Crystal & Case & Theory & Remark & log10 of net reaction events per site per second at 150 °C, disregarding competing reactions & log10 of net reaction events per site per second at 250 °C, disregarding competing reactions & log10 of net reaction events per site per second at 350 °C, disregarding competing reactions \\
\hline
non-crystalline SiO$_{2}$ with 4.1 surface OH groups per square nanometer & reaction [C8H11O2Si]* + Ru(tmm)(CO)3 → [C8H11O2Si]Ru(tmm)(CO)2* + CO (Ru(tmm)(CO)3 = tricarbonyl(trimethylenemethane)ruthenium) at a full inhibitor layer of trimethoxy(phenyl)silane (bound by SiPh(OMe)3 + H* → SiC8H11O2* + CH4O; 2.1 per nm²), 1.45 nm² slab cell, gas phase at 10 Pa & transition-state theory on rev-vdW-DF2//r2SCAN+rVV10 & not checked against measurements; an unconfirmed saddle; one patch of a glass that a learned potential made; the slab has a lower form; with estimated vibrations & -17.0 & -14.1 & -12.1 \\